| crystal | symmetry | case | theory | remark | formation energy above that of the most favorable In site, at the Co-rich extreme where the formation energy of a native defect falls to zero [eV] | formation energy above that of the most favorable In site, at the Si-rich extreme where the formation energy of a native defect falls to zero [eV] | E_f − E_f,min for In sites at mid-range chemical potentials [eV] |
|---|---|---|---|---|---|---|---|
| cobalt silicide (CoSi2) | Fm-3m, cubic | single additional In atom, kick-out configuration on an Si site | PBEsol | not checked against measurements; a lower pair with a displaced host atom isn't counted | 1.34 | 0.91 | 1.12 |